At the r2SCAN+rVV10 level, a vacuum-separated HfO₂ (100) slab containing 6 cation layers and constructed from the monoclinic structure (space group P21/c) (substitutional NH on O sites, 1 per side per 27 Å² cell) (remark: not checked against measurements) shows a ⟨d_bond⟩ in cation layer 1 from the surface (both faces averaged) of 2.089 Å, a ⟨d_bond⟩ in cation layer 2 from the surface (both faces averaged) of 2.130 Å and a ⟨d_bond⟩ in cation layer 3 from the surface (both faces averaged) of 2.126 Å.
According to r2SCAN+rVV10, a free-standing rutile (P42/mnm) TiO₂(110) slab with 4 cation layers (2×1 cell, with 2 × (O replaced by 2 F) on each face per 38 Å² cell) (remark: not checked against measurements) has a ⟨d_bond⟩ in cation layer 1 from the surface (both faces averaged) of 1.925 Å and a ⟨d_bond⟩ in cation layer 2 from the surface (both faces averaged) of 1.948 Å.
According to r2SCAN+rVV10, an isolated slab with 8 metal-atom layers built from bulk P42/nmc ZrO₂ in the (100) orientation (hkl in the 3.6 × 3.6 × 5.2 Å cell setting, O → 2 Cl substitution at a coverage of 1 per 37 Å² on each surface) (remark: not checked against measurements) has a ⟨d_bond⟩ in cation layer 1 from the surface (both faces averaged) of 2.168 Å, a ⟨d_bond⟩ in cation layer 2 from the surface (both faces averaged) of 2.170 Å, a ⟨d_bond⟩ in cation layer 3 from the surface (both faces averaged) of 2.167 Å and a ⟨d_bond⟩ in cation layer 4 from the surface (both faces averaged) of 2.161 Å.
At the r2SCAN+rVV10 level, a free-standing (001) film of 6 cation layers cut from antipolar orthorhombic (Pbca) Hf0.5Zr0.5O2 (indexed on a 10.0 × 5.2 × 5.1 Å cell, Hf and Zr in alternate planes, at -1.5% biaxial strain, bare) (remark: not checked against measurements) shows a ⟨d_bond⟩ in cation layer 1 from the surface (both faces averaged) of 2.077 Å, a ⟨d_bond⟩ in cation layer 2 from the surface (both faces averaged) of 2.125 Å and a ⟨d_bond⟩ in cation layer 3 from the surface (both faces averaged) of 2.128 Å.
According to r2SCAN+rVV10, an isolated ZnO(101̄0) slab of 6 cation planes built from the P6_3mc wurtzite phase (2 adsorbed H₂O per face in a 2×1 cell (34 Å²)) (remark: not checked against measurements) has a ⟨d_bond⟩ in cation layer 1 from the surface (both faces averaged) of 1.973 Å, a ⟨d_bond⟩ in cation layer 2 from the surface (both faces averaged) of 1.970 Å and a ⟨d_bond⟩ in cation layer 3 from the surface (both faces averaged) of 1.970 Å.
At the r2SCAN+rVV10 level, free-standing rs-MgO(100) (bulk space group Fm-3m, thickness of 8 cation layers) (5 adsorbed H₂O per face in a 2×2 cell (35 Å²)) (remark: not checked against measurements) shows a ⟨d_bond⟩ in cation layer 1 from the surface (both faces averaged) of 2.104 Å, a ⟨d_bond⟩ in cation layer 2 from the surface (both faces averaged) of 2.090 Å, a ⟨d_bond⟩ in cation layer 3 from the surface (both faces averaged) of 2.095 Å and a ⟨d_bond⟩ in cation layer 4 from the surface (both faces averaged) of 2.093 Å.
According to r2SCAN+rVV10, a (100)-cut slab of θ-Al₂O₃ (C2/m) with 6 cationic layers and vacuum on both sides (orientation given in the axes of a 11.8 × 2.9 × 5.6 Å cell, both faces clean) (remark: not checked against measurements) has a ⟨d_bond⟩ in cation layer 1 from the surface (both faces averaged) of 1.839 Å, a ⟨d_bond⟩ in cation layer 2 from the surface (both faces averaged) of 1.848 Å and a ⟨d_bond⟩ in cation layer 3 from the surface (both faces averaged) of 1.851 Å.